DFT results

Calculations on Al2Au3CuGa2Te8 (P2/m, no. 10) with HSE yield a theoretical band gap Eg of 1.28 eV. Calculations on S2Se12Si7 (I-4, no. 82) with r²SCAN yield a bulk elastic modulus of 6 GPa. Calculations on half-Heusler NiSnTi(210) (no spin) with r²SCAN yield a specific surface energy of 2.15 J/m². Calculations on GeSbTa (P4/nmm, no. 129) with r²SCAN+rVV10 yield a density ρ of 11.01 g/cm³, a decomposition energy (negative if stable) of -4 meV per atom, a cohesion energy of 5.31 eV per atom and a DOS at the Fermi level of 0.28 per eV per atom. Calculations on Li2Ca3Ge2Te4Se2 (R-3m) with r²SCAN+rVV10 yield an atomic volume of 26.2 Å³ per atom. Calculations on Ag6Ge2MgO6 (P-31m, no. 162) with r²SCAN yield an atomic volume of 13.0 Å³ per atom. With r²SCAN, we obtain for Mo2CH(10-14) (R-3m, no. 166) a specific surface energy of 2.06 J/m². Calculations on Cd2GeP4Sn (I-4, no. 82) with r²SCANh yield a theoretical band gap Eg of 1.53 eV. Calculations on NpO4Th (P4/mmm, no. 123) with r²SCAN+U yield a density ρ of 10.51 g/cm³ and a decomposition energy (negative if stable) of 13 meV per atom. Calculations on Hf18Li5MgN24 (Cm, no. 8) with r²SCAN yield a shear modulus of 170 GPa and an elastic modulus (E) of 409 GPa. Calculations on BeN2Zr(11-20) (P3m1, no. 156) with r²SCAN yield a specific surface energy of 1.38 J/m². Calculations on Fe3Ga2Te3 (P-3m1) with r²SCAN yield an atomic volume of 23.4 Å³ per atom. With r²SCAN, we obtain for Bi2Sb2Sn(0001) (P-3m1, no. 164) a WF of 3.64 eV. Calculations on NOSYZr (P-3m1, no. 164) with r²SCAN yield an atomic volume of 15.5 Å³ per atom. With r²SCAN+rVV10, we obtain for ZrIn2 (I41/amd) a density ρ of 8.13 g/cm³, a decomposition energy (negative if stable) of -18 meV per atom, a cohesion energy of 4.18 eV per atom and a DOS at the Fermi level of 0.30 per eV per atom. Calculations on BiCsGe (C222_1, no. 20) with r²SCANh yield a theoretical band gap Eg of 2.23 eV. Calculations on S2Si (Ibam, no. 72) (wavelength: 248, thickness: 2000, diameter: 50, bias: 3, gap: HSE06, bands: semilocal) with a photodiode's simulation (drift-diffusion, with HSE06's gap and AMSET on r²SCAN's bands) yield a photodetector bandwidth of 4.61 GHz, a quantum efficiency at a wavelength of 248 nm of 90 %, an efficiency-bandwidth product of 4.15 GHz and a saturation current density J_sat of 486.3 A/cm². With r²SCAN, we obtain for BiNiO3 (Pnma) a shear modulus of 66 GPa and an elastic modulus (E) of 172 GPa. With GGA-PBEsol, we obtain for AlCoRuTi (F-43m, no. 216) a shear modulus of 126 GPa and an elastic modulus (E) of 318 GPa. With r²SCAN, we obtain for Ca2Cl2O (P2_1/c, no. 14) a density ρ of 2.50 g/cm³, a decomposition energy (negative if stable) of 31 meV per atom and a cohesion energy of 4.84 eV per atom. With HSE06 with spin-orbit coupling, we obtain for TeSe3 (P3121) a difference between the direct and fundamental band gaps (HSE06+SOC) of 0.08 eV and a SOC-induced band gap narrowing (HSE06) of 0.05 eV. With r²SCAN+rVV10, we obtain for B4Gd2IrMn (P2_1/m, no. 11) a density ρ of 10.05 g/cm³, a decomposition energy (negative if stable) of 68 meV per atom, a cohesion energy of 6.22 eV per atom and a DOS at the Fermi level of 0.33 per eV per atom. Calculations on C2Cs2Pd (P-3m1, no. 164) (temperature: 300) with Boltzmann equation in r²SCAN yield a κl,avg (300 K, phonon BTE, r2SCAN) of 4.56 W/(m K), a lattice thermal conductivity along the least conductive direction at room temperature (BTE, r2SCAN) of 1.13 W/(m K), a max/min LTC anisotropy at room temperature (DFT-r2SCAN + BTE) of 10.13 and a mean relative phonon linewidth at room temperature (r2SCAN) of 3.9 %. Calculations on antifluorite K2O(110) (Fm-3m, no. 225) with r²SCAN yield a specific surface energy of 0.33 J/m².